crystal; space group; theory; total magnetic moment per atom [μ_B/atom]
Pd3Be2I; I4/mmm, no. 139; r2SCAN meta-GGA; 0.00